First-principles data

Calculations on a substitutional gold impurity complexed with manganese at an interstitial site in silicon-I (charge +1, spin 3/2, about C3v symmetry, nucleus: Si with 4 Si at 2.34 to 2.35 Å, 4.84 Å from the atom with the most spin, mean of 3 alike) with PBEsol on HSE06 geometries (remark: may be spin-contaminated; sensitive to the k-mesh; the isotropic part lacks core polarization) yield a ²⁹Si Fermi contact term of -8.56 MHz and an anisotropic ²⁹Si hyperfine constant b (A∥ = a + 2b) of -1.27 MHz.
With RPBE on r2SCAN+rVV10 geometries, we obtain for a shorted capacitor of polar (Pca21) Hf0.5Zr0.5O2 (001) between O-ended IrO2(100) electrodes (8 cation planes thick, ordered alloy, rutile IrO2 strained to fit the film, abrupt single-domain model, polarization counted from cubic fluorite, with 1/2 O removed and 1/2 F added for each outermost cation at its top interface, polarized away from the top interface) (remark: the same calculation in HSE06 missed its lab check) an electron barrier height for polarization directed away from the interface of 2.46 eV, an electron barrier height for polarization directed toward the interface of 1.34 eV, a hole Schottky barrier height with polarization pointing away from the interface of 1.67 eV and a hole barrier height for polarization directed toward the interface of 2.79 eV.
With optB86b-vdW on r2SCAN geometries, we obtain for V on Ti's site in Ti2CN (I41/amd) (an ordered alloy) (remark: not checked against measurements) a solution energy of V relative to bulk V and bulk Ti of 1.27 eV.
With transition-state theory on r2SCAN+rVV10 with PBEsol's prefactor, we obtain for a single Mg adatom at an A step (with a square microfacet) of Ru(0001) (remark: this method missed its lab check on barriers; the program warned about an electronic state; the slab's magnetism may be an artefact) a hopping rate per path for step descent at 25 °C of 2.8e+07 s⁻¹, a hopping rate per path for step descent at 100 °C of 2.7e+08 s⁻¹, a hopping rate per path for step descent at 250 °C of 3.5e+09 s⁻¹ and a hopping rate per path for step descent at 400 °C of 1.4e+10 s⁻¹.